Simulation summary

At the DFT (r2SCAN) level, CaZrN2 [R-3m] shows an average sound velocity vm of 5.70 km s⁻¹, a fastest elastic wave speed in any crystal direction of 8.74 km s⁻¹, a slowest speed of sound in any crystal direction of 4.84 km s⁻¹, a characteristic acoustic impedance of the polycrystalline material of 41.9 MRayl and a κ_min (Cahill, 300 K) of 1.39 W/m-K.

At the DFT (r2SCAN) level, CsLi₂Ga₂Sn₂ [R-3m] shows a computed Eg of 0.00 eV.